DFT results

According to hybrid DFT (HSE06), interstitial hydrogen near the interface between amorphous HfO2 and the underlying amorphous In2O3 (5.4 Å from interface 2 in a-HfO2, bonded to 1 O for q = +1 and to 2 Hf for q = -1) (remark: one site in one model; shallow levels aren't counted) has a lowest-formation-energy charge state across the whole amorphous In2O3 band gap of 1 e.